compound	system	theory	remark	result
amorphous mixed oxide of indium, gallium and zinc in the atomic proportions 10:1:1	O atom (bonded to 3 In and 1 Ga; 3.51 Å from the defect) at an O vacancy (charge +2; the missing O was bonded to 4 In; nearest metals In at 2.1 Å, In at 2.4 Å, In at 2.6 Å, In at 2.6 Å and Zn at 3.4 Å)	HSE06 on r²SCAN geometries	such values missed their lab check; a learned potential made the glass; the sign means little, as η is near 1	quadrupole coupling C_Q of ¹⁷O -2.42 MHz
amorphous InGaZnO₄ quenched at 3 K/ps	Zn atom (neighbours O at 1.99, 2.01 and 2.01 Å; H at 1.65 Å; nearest metal Zn at 2.80 Å; 1.65 Å from the defect) at interstitial H (charge -1; as H on metal; nearest metals Zn at 1.7 Å, In at 2.0 Å, Ga at 2.4 Å, Zn at 3.0 Å and Ga at 3.1 Å)	HSE06 ΔSCF on r²SCAN geometries	not checked against measurements; a learned potential made the glass; usually not the lowest form at this charge; without the cell's charged background, about 0.2 eV higher per unit of positive charge	core-level Zn 2p binding-energy shift (relative to its element's mean in the defect-free film) -0.24 eV
amorphous Al2O3 with 7.2 OH per nm²	reaction Ru(C6H6)(chd) → Ru(C6H6)* + chd (with further changes of bonds; Ru(C6H6)(chd) = (benzene)(1,3-cyclohexadiene)ruthenium), 1.11 nm² cell	r²SCAN+rVV10	this method missed its lab check on barriers; a lower path may exist; crowded by its periodic images; includes a surface proton's move; one patch of a glass that a learned potential made; other bonds change too; the slab has a lower form	activation barrier (from the adsorbed state) 2.09 eV
CH₃C(C)O_ad → CH₃CC_ad + O_ad on RhSi(011) (MnP-type, Si-terminated, axes b < a < c)	-	optB88-vdW//rev-vdW-DF2	not checked against measurements	reaction energy (each species adsorbed separately) 0.61 eV